[r2SCAN meta-GGA] (010) AlGaAsSb surface [Pmc21], 14.4 Å slab: CBM depth below vacuum = 4.25 eV